{"formula": "InSb-I", "case": "Ta on the In site", "xc": "r2SCAN+rVV10", "distance from the Ta atom to its nearest neighbour, Sb (charge +1) [Å]": 2.73, "displacement of the Ta atom from the lattice site (charge +1) [Å]": 0.07, "distance from the Ta atom to its nearest neighbour, Sb (charge 0) [Å]": 2.75, "displacement of the Ta atom from the lattice site (charge 0) [Å]": 0.06}